Computed values

GGA-PBEsol predicts that SrSbAsO₆ (P312) (shear strain of +3% between the [1-100] and [0001] directions) has a strong-absorption onset (α = 10 μm⁻¹) of 4.159 eV, a power reflection coefficient at 589 nm of 11.19 %, a refractive index at 589 nm of 2.005, an extinction coefficient at 589 nm of 0.000, a refractive index at 193 nm of 1.940 and an extinction coefficient at 193 nm of 0.230.
PET-OMat-S (machine-learned potential) predicts that Al₇P₂As₃N₂ (R3m) has an atomic volume of 18.8 A^3/atom.